Task: estimate the r²SCAN-D4/SMD//B3LYP-D4 with no outer waters result for the aqueous conversion of [Zn(C3H6NO2)(H2O)4]⁺ (octahedral, singlet, ligand bound by 1 amine N and 1 carboxyl O) to [Zn(C3H6NO2)(H2O)5]⁺ (octahedral, singlet, ligand bound by 1 amine N) (balanced by liquid water; ligand, in any protonation state: β-alaninate) (remark: not checked against measurements).
Answer: ΔG°(25 °C) 25.9 kJ/mol

Task: estimate the r²SCAN with spin–orbit coupling + Boltzmann transport with a constant mean free path result for Ca3Au4 (space group R-3) (r2SCAN structure) (remark: the same calculation in r2SCAN missed its lab check).
Answer: single-band carrier concentration at 295 K from the absolute value of the mean RH 3.37 ×10²² cm⁻³ and μ_Hall/ℓ (T = 295 K, MFP ℓ in nm) 0.693 cm² V⁻¹ s⁻¹

Q: What does HSE06 on r²SCAN+rVV10 geometries give for t-phase ZrO2 (P42/nmc) with 6.25% Y (cation-site basis) and 1.56% compensating O vacancies (O-site basis) (Zr30Y2O63 SQS supercell, one configuration, matched to the polar phase's (111) plane at +2% biaxial strain, own lowest-energy orientation) (remark: the same calculation in r2SCAN+rVV10 missed its lab check; the tetragonal cell is distorted, and is tetragonal only on average)?
A: The relative energy with respect to the ferroelectric Pca2_1 film is -7.5 meV per formula unit.

Q: What does PBEsol on rescaled r²SCAN geometries give for a free-standing (111) nanofilm (thickness 3.11 nm) of iridium (Ir) (space group Fm-3m) (14 atomic layers thick, top surface covered by an ordered oxygen overlayer at 7.8 atoms nm⁻²)?
A: The DOS at EF per conductor atom is 0.969 states/(eV atom).